Calculated properties

Q: What does PBE give for Ni₃Cu₃Al₂ (R3̄m)?
A: The formation enthalpy is -0.29 eV/atom.

Q: What does PBE give for TiSiO₄ (F4̄3m) (remark: doubtful)?
A: The mh* (harmonic average over directions) is 1.676 m_e.

Q: What does PBEsol give for Pt₂Co₃Ni₃ (P4mm)?
A: The DOS near EF (about ±0.2 eV) is 1.161 states/eV per atom, the spin polarization ratio near the Fermi energy is -57.81 % and the largest local spin magnetic moment μ_spin is 1.766 μB.

Task: estimate the LDA result for ideal β-cristobalite GeO₂ (in the TiO₂ lattice) (remark: doubtful).
Answer: total (electronic + ionic) dielectric constant 6.0
In experiments on unstrained GeO2 (phase not stated), the static permittivity is 7.44 (in the basal plane, 298 K, infrared).

Task: estimate the PBE+D3(BJ) result for Cd2Ti2P3Cl3 (C2/m) (at 4.5 GPa).
Answer: largest P–ligand distance in the first coordination shell 2.632 Å and volumetric change -8.953 %

Q: What does HSE06 give for MnTe (Fm3̄m)?
A: The largest local spin magnetic moment μ_spin is 4.537 μB.
In the lab, MnTe (NiAs type, P63/mmc) shows an ordered moment of 5 μB (for Mn).

Task: estimate the PBEsol result for antifluorite K₂ReBr₆ (-1.2% (001) biaxial strain) (remark: not the ground state).
Answer: largest local spin magnetic moment μ_spin 2.292 μB

Task: estimate the PET-OMat-S (machine-learned potential) result for Cd2AsI (P3m1) (remark: without LO-TO splitting).
Answer: top zone-centre optical mode 122 cm-1